formula, space group, case, theory, remark, result
O vacancy with added Cl near the SiO2–Si3N4 interface, -, "z = 0.2 Å into amorphous Si3N4, with z = 0 at interface 1", r2SCAN, one site in one model; a metastable level in HSE06; the defect moves or rebonds away from this site; the same calculation in HSE06 missed its lab check, "E(0/-1) − EV, with EV of amorphous Si3N4 0.90 eV"
aluminium, "Fm-3m, no. 225", "relaxed [111] tensile loading at a fixed hydrostatic pressure of 8 GPa, with the pressurized crystal as the stress and strain reference", r2SCAN, past the first instability in r2SCAN, volume strain εV in tension at ε = 17.5% 11.0 %
MoBr4* → MoBr3* + Br* on Mo(110) precovered with 10.7 O/nm², -, 1.12 nm² surface supercell, r2SCAN+rVV10//rev-vdW-DF2, "the same calculation in rev-vdW-DF2 missed its lab check on clean surfaces' barriers; a bond is so stretched that an adsorbate may be little more than its pieces; the layer rearranges into a higher form than its reference, and a lower one may exist; it may split as it lands; the layer has a lower arrangement that the search missed", activation barrier relative to the adsorbed reactant 0.10 eV
melt-quenched amorphous InGaZnO4 (quench rate 3 K/ps), -, "O atom (neighbours Ga at 1.81 Å (which has 4 O), In at 2.15 Å (5 O), In at 2.17 Å (7 O)), melt-quench model no. 6, without defects, 1 eV smearing, energy calibration from the experimental ZnO peak position", r2SCAN with half a core hole, such values missed their lab check; a learned potential made the glass, oxygen K-edge photoabsorption onset (defined by σ reaching 0.25 Mb) 531.45 eV; centre of gravity of the oxygen K-edge X-ray absorption spectrum over 528–548 eV 538.65 eV; location of the 1st of 3 maxima in the O K-edge absorption cross-section 535.0 eV; position of the 2nd of 3 oxygen K-edge absorption peaks 538.7 eV; oxygen K-edge NEXAFS peak position (3rd peak out of 3) 544.9 eV
(2×1) dimer reconstruction of silicon (100) bearing one chemisorbed hydrogen atom on each dimer atom, -, "reaction Si-H* + SiH2(NEt2)2 → Si-NEt2* + SiH3(NEt2) (ligand's swap with surface hydrogen), 1.18 nm² surface cell", r2SCAN+rVV10, -, ΔZPE of adsorption prior to reaction 0.00 eV; ZPE contribution to ΔE_rxn (separated products relative to separated reactants) -0.02 eV
amorphous InZnO_x (In/Zn = 2/1), -, "O atom (bonded to 2 In and 2 Zn; 3.30 Å from the defect) at an O vacancy holding one H (charge +1; as H on metal; the missing O was bonded to 3 In; nearest metals In at 2.1 Å, In at 2.2 Å, In at 2.5 Å, Zn at 3.1 Å and Zn at 3.1 Å)", r2SCAN, "not checked against measurements; a learned potential made the glass; without the cell's charged background, about 0.2 eV higher per unit of positive charge; with the core hole its sign may differ", initial-state contribution to the O 1s binding energy shift from the average over O atoms in the defect-free film 0.21 eV; initial-state ΔBE(O 1s) vs. the same atom without the defect 0.13 eV
near-interface P vacancy in a pseudomorphic In0.5Ga0.5P/GaAs(001) heterostructure, -, "3.5 Å from interface 1 on the In0.5Ga0.5P side, at a site with 2 Ga and 2 In nearest neighbours", HSE06, one site in one model, "spin-only total magnetic moment of the supercell, charge state +1 0.00 μB; shortest distance between In atoms on opposite sides of the vacancy, charge state +1 3.06 Å"
the gas-phase ion-pair formation e⁻ + Ge(NMe2)3 → Ge(NMe2)2⁻ + NMe2⁺ (rearranged) + e⁻, -, -, r2SCAN-D4//ωB97X-D3(BJ), not checked against measurements, thermochemical reaction threshold ΔE(0 K) 6.85 eV